Simulation summary

r²SCAN+rVV10 predicts that C8H8Br2O [P21] has an effective mass of holes in the b direction of 1.3 mₑ and a hole eff. mass (21° from a) of 24 mₑ.
r²SCAN+U gives MgO12Sr4V3 [I4/mmm, #139] an effective mass of holes in the a–b plane of 7.7 mₑ.
r²SCAN+rVV10 gives I12PtTb7 [R-3, #148] an effective mass of holes in the a–b plane of 6.3 mₑ and a hole effective mass along the c axis of 4.4 mₑ.
DFT-r2SCAN gives AsErTe [Pnma, #62] a hole eff. mass (a direction) of 0.22 mₑ, an effective mass of holes in the b direction of 0.37 mₑ and a hole effective mass along the c axis of 0.99 mₑ.
r²SCAN+rVV10 gives C7H9LiO9S [P-1, #2] a hole eff. mass (a direction) of 2.0 mₑ and a hole effective mass mh* normal to the (001) plane of 25 mₑ.
r²SCAN+U predicts that CaO5V2 [Cmcm, #63] has a hole eff. mass (a direction) of 2.6 mₑ.
r²SCAN+rVV10 predicts that CsAg2NbCl8 [P-1] has a hole effective mass mh* at 14° from [010] of 0.65 mₑ, a hole effective mass at 15° from [111] of 3.0 mₑ and a hole effective mass at 15° from [10−1] of 12 mₑ.
r²SCAN+U gives manganese(II) arsenate [P21/c, #14] a hole effective mass at 4° from the normal to the ab plane of 0.96 mₑ and a hole eff. mass (4° from a) of 9.6 mₑ.
r²SCAN+U gives CeScCl5 [P21/m] a hole eff. mass (a direction) of 4.4 mₑ and an effective mass of holes in the b direction of 11 mₑ.
r²SCAN+rVV10 gives hcp krypton [P63/mmc, #194] an effective mass of holes in the a–b plane of 5.3 mₑ and a hole effective mass along the c axis of 4.8 mₑ.
DFT-r2SCAN gives Li2SrBe4O6 [P4/ncc] an effective mass of holes in the a–b plane of 8.8 mₑ and a hole effective mass along the c axis of 1.7 mₑ.
r²SCAN+rVV10 gives CaGeTe2 [R-3m, #166] an effective mass of holes in the a–b plane of 0.74 mₑ and a hole effective mass along the c axis of 1.1 mₑ.
r²SCAN+U predicts that MgO4Ti2 [Imma, #74] has a hole effective mass along the c axis of 3.4 mₑ, a hole eff. mass (a direction) of 5.0 mₑ and an effective mass of holes in the b direction of 6.1 mₑ.
DFT-r2SCAN predicts that AgCs2NpO6 [I4/mmm, #139] (remark: Its Ag is formally divalent, but has no moment here. Opposed spins weren't tried, and may lie lower and have a far wider gap, so this state and its values may be false) has an effective mass of holes in the a–b plane of 1.7 mₑ and a hole effective mass along the c axis of 26 mₑ.
r²SCAN+rVV10 gives NaPRb2 [P63/mmc, #194] an effective mass of holes in the a–b plane of 3.6 mₑ and a hole effective mass along the c axis of 2.9 mₑ.
r²SCAN+rVV10 predicts that Br6K2LaLi [P21/c, #14] has a hole effective mass at 14° from the normal to the ab plane of 3.8 mₑ, an effective mass of holes in the b direction of 11 mₑ and a hole eff. mass (14° from a) of 14 mₑ.
r²SCAN+rVV10 predicts that RbIn3Br4 [Cmmm] has an effective mass of holes in the b direction of 0.31 mₑ, a hole effective mass along the c axis of 0.32 mₑ and a hole eff. mass (a direction) of 0.32 mₑ.
r²SCAN+rVV10 gives C12H10CdCl2N6S2 [P2/c, #13] an effective mass of holes in the b direction of 2.5 mₑ and a hole eff. mass (13° from a) of 31 mₑ.
r²SCAN+rVV10 gives KTb(C2O4)(SO4)·H2O [P21/c] a hole eff. mass (a direction) of 7.6 mₑ.
DFT-r2SCAN predicts that AuN12Rb [C2/c, #15] has a hole effective mass at 16° from [10−1] of 5.1 mₑ, an effective mass of holes in the b direction of 7.3 mₑ and a hole effective mass at 21° from the normal to the ab plane of 11 mₑ.
r²SCAN+rVV10 predicts that C8H3BrS3 [P21/c, #14] has an effective mass of holes in the b direction of 3.7 mₑ and a hole effective mass along the c axis of 5.2 mₑ.
r²SCAN+rVV10 predicts that KNdTe2 [R-3m, #166] has an effective mass of holes in the a–b plane of 0.40 mₑ and a hole effective mass along the c axis of 2.0 mₑ.
r²SCAN+rVV10 predicts that C5H6N2O4 [C2/c, #15] has an effective mass of holes in the b direction of 6.8 mₑ, a hole effective mass at 14° from [10−1] of 9.6 mₑ and a hole effective mass at 6° from [101] of 13 mₑ.
r²SCAN+rVV10 predicts that GdMnRbS3 [Cmcm, #63] has an effective mass of holes in the b direction of 3.0 mₑ, a hole eff. mass (a direction) of 3.9 mₑ and a hole effective mass along the c axis of 4.8 mₑ.
DFT-r2SCAN gives AmC2O6Rb [C2/c, #15] an effective mass of holes in the b direction of 3.9 mₑ, a hole eff. mass (5° from a) of 5.5 mₑ and a hole effective mass at 5° from the normal to the ab plane of 46 mₑ.
r²SCAN+rVV10 gives C10H11MnO3 [P21/m, #11] a hole eff. mass (10° from c) of 8.7 mₑ, an effective mass of holes in the b direction of 21 mₑ and a hole effective mass at 10° from the normal to the bc plane of 23 mₑ.
DFT-r2SCAN gives K3O4Pu [Cmmm, #65] a hole effective mass along the c axis of 2.6 mₑ and a hole eff. mass (a direction) of 38 mₑ.
DFT-r2SCAN predicts that Li2N4ReSc [I212121, #24] has an effective mass of holes in the b direction of 1.6 mₑ, a hole eff. mass (a direction) of 1.7 mₑ and a hole effective mass along the c axis of 2.1 mₑ.
DFT-r2SCAN predicts that F8Li4Zr [Pnma, #62] has an effective mass of holes in the b direction of 1.5 mₑ, a hole eff. mass (a direction) of 22 mₑ and a hole effective mass along the c axis of 44 mₑ.
DFT-r2SCAN predicts that CuF4Sr [I4/mcm, #140] has an effective mass of holes in the a–b plane of 42 mₑ.
DFT-r2SCAN gives F9Ga2Rb3 [P63/mmc, #194] an effective mass of holes in the a–b plane of 9.0 mₑ.
DFT-r2SCAN predicts that TlCrP2S7 [C2] has a hole effective mass at 12° from the normal to the ab plane of 2.6 mₑ, an effective mass of holes in the b direction of 4.0 mₑ and a hole eff. mass (12° from a) of 7.5 mₑ.